Simulation summary

At the GGA-PBEsol level, langasite-type Ba₃Fe₃Si₂TaO₁₄ (up-up-down spin configuration) shows a largest single-site spin moment (m_max) of 3.874 μ_B and an energy referenced to the calculation started from parallel spins of -56.66 meV per Fe atom.
According to r²SCAN, SnSi7C2Ge6 (space group R3m) has an E_f of 0.24 eV/atom.
At the EV93 level, Pb₂ZnS₃ (lead zinc sulfide) (space group #139) shows a hole conductivity effective mass (directional harmonic mean) of 0.541 m0.
According to MACE-MPA-0+D3(BJ) (machine-learned potential), Ir₄Sb₄TeS₃ (space group #146) has a C44 of 90.07 GPa, a polycrystalline Poisson's ratio ν (Hill average) of 0.284, a v_L (polycrystal) of 5.039 km s⁻¹, a v_t (polycrystal) of 2.766 km s⁻¹ and a θ_D^el of 341.9 K.
At the r²SCAN+rVV10 level, Ba₂HgMoO₆ (barium mercury molybdenum oxide) (space group #225) shows an electron effective mass m* of 2.72 m0.
At the SevenNet-0+D3(BJ) (machine-learned potential) level, WMo₃S₆Se₂ (space group #44) (remark: without LO-TO splitting) shows an ω_max(Γ) of 429 cm⁻¹.
According to r²SCAN, the Hf-Mo-Co compound Hf₅MoCo₄ (space group #123) has a v_t (polycrystal) of 2.487 km s⁻¹ and a θ_D^el of 325.2 K.
According to r²SCAN, Sc5Pt4Sn (space group P4/mmm) (+0.8% uniaxial strain along [100]) (remark: doubtful: the k-mesh, or the interpolation on it, may be too coarse) has a strain energy of 0.299 meV atom⁻¹ and a uniaxial stress σ (positive in tension) of 0.351 GPa.
According to r²SCAN, Na₂InH₅ (sodium indium hydride) (space group #123) (remark: without LO-TO splitting) has an ω_max(Γ) of 1769 cm⁻¹.
At the HSE06+D3(BJ) level, C₁₀H₁₆N₂O₃Te₄ (space group #15) shows a calculated minimum direct band gap of 2.565 eV and a hole conductivity effective mass (directional harmonic mean) of 4.643 m0.
According to rev-vdW-DF2, P₄Te₃S₃ (space group #8) (constrained to the As₄Te₃S₃ lattice) has a mean nearest-neighbor separation of 2.347 Å and an average P-site bond length (first coordination sphere) of 2.533 Å.
According to HSE, Ti₃NbC₃ (titanium niobium carbide) (space group #63) has a calculated E_g of 0.00 eV.